Calculated properties

Crystal, Space group, Case, Theory, Cubic forces at classical thermal displacements percent of harmonic, Four phonon percent of heat carrying phonons scattering, Tunnelling percent of conductivity
AgGe2AsSe6, C2/c, calculated at 300 K, r²SCAN+rVV10, 18, 27, 39
SrMgO2, Pnma, calculated at 300 K, DFT-r2SCAN, 16, 5, 6
Sc2SeS2, Immm, calculated at 600 K, DFT-r2SCAN, 25, 21, 5
La4NiCo3O12, P-1, at 600 K, r²SCAN+U, 22, 13, 34